Simulation summary

## pyrite-type GeN2
r²SCAN-L results
volume per atom: 8.7 Å³ per atom

## ScCuNiSn in F-43m
WC results
E_form: -0.52 eV atom⁻¹